DFT results

1. single Mn atom adsorbed at an A-type, square-microfaceted step of Pt(111): r2SCAN+rVV10 (remark: the slab's magnetism may be an artefact) total-energy difference, adatom at the base of the step minus adatom on the terrace -0.980 eV